DFT results

* hydroxylated anatase TiO2(001) slab with 4.7 terminally bound OH per nm² of surface, Ga atom (bonded to 3 C, and to O of the surface) of intact adsorbed GaMe3, 0.78 nm⁻² coverage: r2SCAN+rVV10 (remark: the real surface's full reconstruction is left out) bond length Ga-C 1.98 Å, bond length Ga-O (to the surface) 2.13 Å, height above the adsorbate-free surface's top heavy atom 2.0 Å